First-principles data

With a mean-field microkinetic model on RPBE//rev-vdW-DF2 (worse than guessing on published processes), we obtain for thermal ALD of Mo on Mo(321) from MoO2Cl2, then NH3 (doses: 10 Pa for 2 s then 100 Pa for 10 s, with 5 s purges) (remark: this model missed its lab check; every site acts as a step edge in the model; saturation is unsure, as dense layers rebuild the surface; no growth of Mo; that may be false, as this functional puts deposition too far uphill) a net Mo GPC at 100 °C of 0.00 atoms/nm², a net Mo GPC at 200 °C of 0.00 atoms/nm², a net Mo GPC at 300 °C of 0.00 atoms/nm² and a net Mo GPC at 400 °C of -0.023 atoms/nm².